DFT results

[TASK] Pb4V2O4(Se2O5)(SeO3)4 (space group Fdd2), with r2SCAN cell and atomic positions: theoretical bandgap = 2.87 eV
[B3LYP] tetragonal Na3SbS4 (space group P-421c) (remark: the highest polar mode's): zone-center transverse-optic mode frequency ωTO = 378 1/cm